- Mo6W3V2Ta in Cmmm, no. 65: DFT-r2SCAN colour CIELAB (L*) 81, colour CIELAB (a*) 1, colour CIELAB (b*) 0.00, colour CIELAB (C*) 2